First-principles data

crystal  space group  system  experiment  method  result
Cd2HgS2Te  P3m1  -  -  Stillinger-Weber (force field)  bulk modulus B_0 54 GPa
4H-SiC  P63mc  -1.5% biaxial strain in the (11-20) plane  unstrained SiC (4-layer polytype, P63mc): density = 3.2 g/cm³ (ceramic, sintered, mixed 4H/6H, powder with 1.69 wt% O); unstrained SiC (4H, P63mc): a = 3.081, c = 10.085 Å  r²SCAN  a-axis length 3.046 Å; lattice constant c 9.923 Å; ρ_calc 3.307 g/cc; ⟨d_NN⟩ 1.863 Å; distance from silicon to the closest atom in its first coordination shell 1.862 Å; longest Si–neighbour distance in the first coordination sphere 1.876 Å
Y₂PtNi  P4/mmm, no. 123  -  -  r²SCAN  (ρλ)_c 9.353 10⁻¹⁶ Ω m²
Zr₆AlC  R3̄, no. 148  constrained to the Zr₆AlO lattice  -  LDA  average DOS within approximately ±0.2 eV of the Fermi level 0.959 states/eV per atom
Heusler TiCo₂Si  -  -  -  PBEsol  lowest optical phonon frequency at Γ (imaginary shown as negative) 225.2 cm^-1
AlB2N2P  I-4m2  at 10 GPa  -  LDA  calculated E_g^dir 1.236 eV
CaAu  Cmcm  -  -  WC  average DOS within approximately ±0.2 eV of the Fermi level 0.578 states/eV per atom; Fermi velocity averaged over the Fermi surface 5.347 10⁵ m/s
Cu4Al  C2/m  -  -  LDA  average DOS within approximately ±0.2 eV of the Fermi level 0.294 states/eV per atom